DFT results

(110) Li2ZnSi surface [F-43m], film thickness 6.3 Å
functional: r2SCAN
work function: 3.07 eV

Pb6S2TeSe3 [Cm]
functional: r2SCAN
calculated band gap: 0.75 eV

ScRu2Ga2 [P4/mbm]
functional: PBEsol
density of states within about 0.2 eV of the Fermi level: 0.371 states/eV per atom

Co2FeSi [Fm-3m], substitutional Sn impurity at the Si site (SnSi), on 1 of 8 sublattice sites
functional: r2SCAN
substitution energy: 1.91 eV

Nb3ON2 [P4/mmm]
functional: PBEsol
calculated band gap: 0.00 eV

(010) In4AlP2Sb3 surface [Cm], film thickness 8.7 Å
functional: PBEsol
electron affinity: 3.95 eV

(0001) MnPt2Sn4 surface [R-3m], film thickness 9.1 Å
functional: LDA
work function: 4.11 eV

D024 TiPd3 [P63/mmc], Sn substituting for Ti (site 2 of 2), 1 in 12
functional: r2SCAN+SOC
density of states within about 0.4 eV of the Fermi level: 0.385 states/eV per atom